LDA gives a neutral missing sulfur atom ($\mathrm{Va_{S}}$) (next to 1 Mo and 2 Nb) in a sheet of NbMoVS$_6$ (periodic cell with 27 atoms) (remark: doubtful) an E$_{vac}$ − E$_{CBM}$ of 6.11 eV.
PBEsol gives the (110) surface of GeSi2 (I41/amd) (5.5 Å film, hydrogen-capped) (remark: doubtful: the cells may differ in a second way, such as a distortion that only some of them made, so their differences needn't come from the stated change) an E$_{vac}$ − E$_{CBM}$ of 3.45 eV.
HSE06 gives the (100) surface of SrIn2I4 (C2/m) (6.1 Å film) an E$_{vac}$ − E$_{CBM}$ of 2.98 eV.
SCAN gives SnCdK$_2$S$_4$(100) (#121) (slab thickness = 15.4 Å) an E$_{vac}$ − E$_{CBM}$ of 3.57 eV.
HSE12s gives indium on the tin site ($\mathrm{In_{Sn}}$) in a sheet of Pt$_2$SnSe$_6$ (sublattice concentration 1/4) an E$_{vac}$ − E$_{CBM}$ of 6.21 eV.
r²SCAN+D3(BJ) predicts that a 2D form of Sn$_2$TiSe$_6$ (#12) (2L) has an E$_{vac}$ − E$_{CBM}$ of 5.72 eV.
HSE06 predicts that the (100) surface of Tl2ZnSiTe4 (I-42m) (16.7 Å film) has an E$_{vac}$ − E$_{CBM}$ of 4.64 eV.
HSE06 predicts that ScYLa$_2$O$_6$(010) (#14) (slab thickness = 11.8 Å) has an E$_{vac}$ − E$_{CBM}$ of 1.70 eV.